| Crystal | Symmetry | Case | Functional | Remark | Result |
|---|---|---|---|---|---|
| C3Ga2Ti5 | R-3m | - | LDA | - | average DOS within approximately ±0.4 eV of the Fermi level 0.350 states/eV per atom |
| AlAs2B3P2 | P3m1 | neutral As-site vacancy (4-fold site), 32 atoms/cell | r2SCAN | - | average DOS within approximately ±0.4 eV of the Fermi level 0.158 states/eV per atom |
| CrNb3 | Fm-3m | - | r2SCAN-L | - | average DOS within approximately ±0.4 eV of the Fermi level 1.258 states/eV per atom |
| C6Cr3Mo2W | P3m1 | - | optB86b-vdW | - | average DOS within approximately ±0.4 eV of the Fermi level 0.315 states/eV per atom |
| CoIr2Zr | C2/m | - | optB88-vdW+SOC | - | average DOS within approximately ±0.4 eV of the Fermi level 0.997 states/eV per atom |
| HfSnTe4 | P3m1 | Bi substituting for Te (site 3 of 4), 1 in 16 | HSE06+D3(BJ) | - | average DOS within approximately ±0.4 eV of the Fermi level 0.280 states/eV per atom |
| TiAl3 | P63/mmc | neutral Al-on-Ti antisite, 48-atom cell | PBEsol | - | average DOS within approximately ±0.4 eV of the Fermi level 0.543 states/eV per atom |
| C2PtU2 | I4/mmm | Sr-on-U substitution, 1 out of 10 | PBEsol+SOC | doubtful | average DOS within approximately ±0.4 eV of the Fermi level 1.751 states/eV per atom; total spin magnetic moment of the cell 6.252 Bohr magnetons; largest local spin magnetic moment μ_spin 0.819 Bohr magnetons; highest atom-resolved orbital moment mL in absolute value 0.912 Bohr magnetons |